Calculations on Na3PtO4 [P2/c] with HSE06 yield a maximum magnitude of the atomic-sphere moment μ(Pt) of 0.34 μB and a maximum magnitude of the atomic-sphere moment μ(O) of 0.20 μB.
With HSE06, we obtain for FeHBr4 [Cc] a maximum magnitude of the atomic-sphere moment μ(Fe) of 3.88 μB and a maximum magnitude of the atomic-sphere moment μ(Br) of 0.18 μB.
Calculations on Rb2LiMnBr5 [Cmc21] with HSE06 yield a maximum magnitude of the atomic-sphere moment μ(Mn) of 4.53 μB.
With HSE06, we obtain for CoTi2O5 [Cmcm] a maximum magnitude of the atomic-sphere moment μ(Co) of 2.56 μB.
Calculations on K3U4O12 [R-3m] with HSE06 yield a maximum magnitude of the atomic-sphere moment μ(U) of 0.90 μB.
With HSE06, we obtain for Ca4VF10 [C2/m] a maximum magnitude of the atomic-sphere moment μ(V) of 2.36 μB.
In experiments on Mn4Nb2O9 (P-3c1), the ordered moment is 5 μB (for Mn, approximate, neutron diffraction). With HSE06, we obtain for Mn4Nb2O9 [P-3c1] a maximum magnitude of the atomic-sphere moment μ(Mn) of 4.21 μB.
With HSE06, we obtain for Li6MnFe2O6 [C2/m] a maximum magnitude of the atomic-sphere moment μ(Mn) of 4.18 μB, a maximum magnitude of the atomic-sphere moment μ(Fe) of 3.41 μB and a maximum magnitude of the atomic-sphere moment μ(O) of 0.12 μB.
Calculations on Cs3U2O7 [Cmcm] with HSE06 yield a maximum magnitude of the atomic-sphere moment μ(U) of 0.83 μB.
With HSE06, we obtain for alpha-FeC2O4·2H2O a maximum magnitude of the atomic-sphere moment μ(Fe) of 3.50 μB.
With HSE06, we obtain for MgMo2O2(PO4)2 [P-1] a maximum magnitude of the atomic-sphere moment μ(Mo) of 1.67 μB.
With HSE06, we obtain for AcCoPaO5 [C2/c] a maximum magnitude of the atomic-sphere moment μ(Co) of 2.50 μB.
Calculations on C14H14CuN4O8 [P-1] with HSE06 yield a maximum magnitude of the atomic-sphere moment μ(Cu) of 0.73 μB.
With HSE06, we obtain for Co3Cr3Te2O16 [Cm] a maximum magnitude of the atomic-sphere moment μ(Cr) of 2.19 μB and a maximum magnitude of the atomic-sphere moment μ(O) of 0.29 μB.
In experiments on CaMnO3 (Pnma), the ordered moment is 2.6 μB (perovskite, for Mn, neutron diffraction). Calculations on CaMnO3 [Pnma] with HSE06 yield a maximum magnitude of the atomic-sphere moment μ(Mn) of 2.56 μB.
Calculations on MgRhOsO6 [P42nm] with HSE06 yield a maximum magnitude of the atomic-sphere moment μ(Os) of 0.46 μB.